Simulation summary

According to r²SCAN, Tl2HSBr (No. 11) has an energy of formation of -0.62 eV per atom.
According to RPA@r2SCAN, Sc2Si (No. 164) has an energy of formation of -0.14 eV per atom.
At the PBEsol level, CsYMgSe3 (No. 63) shows an energy of formation of -1.58 eV per atom.
According to HSE06, In3Ga4PAs6 (No. 8) has an energy of formation of -0.40 eV per atom.
According to r²SCAN, W2Si3C5 (No. 160) has an energy of formation of 0.05 eV per atom.
At the MACE-MPA-0 (machine-learned potential) level, GeSi2C3 (No. 156) shows an energy of formation of -0.03 eV per atom.
At the MACE-MPA-0 (machine-learned potential) level, In3B2P2As3 (No. 160) shows an energy of formation of 0.19 eV per atom.
At the PBEsol level, ZnPb4S2Te3 (No. 160) shows an energy of formation of -0.25 eV per atom.
At the vdW-DF-C09 level, RbKAg2Se2 (No. 99) shows an energy of formation of -0.72 eV per atom.
According to PET-MAD-S 1.6 (machine-learned potential), CuGaSSe (No. 24) has an energy of formation of -0.65 eV per atom.
According to PBEsol, LiAg3 (No. 221) has an energy of formation of -0.13 eV per atom.
At the TM level, K2HSI (No. 11) shows an energy of formation of -1.19 eV per atom.
At the OFR2 level, La2AlSi2 (No. 71) shows an energy of formation of -0.69 eV per atom.
According to PET-OMAD-S (machine-learned potential), In2GaAlP4 (P-4m2) has an energy of formation of -0.33 eV per atom.
According to RPA@r2SCAN, CsRbS (No. 216) has an energy of formation of -1.28 eV per atom.
At the HSE06 level, PdAuNiIn (No. 47) (remark: doubtful: it includes the strain energy of another functional's geometry) shows an energy of formation of -0.33 eV per atom.